First-principles data

Task: estimate the r²SCAN result for a nitrogen substitutional on oxygen adjacent to a strontium substitutional on lanthanum in rhombohedral AlLaO$_{3}$.
Answer: binding energy (positive if they attract) (N_O(+4) + Sr_La(-1) → N_O–Sr_La(+3)) 0.37 eV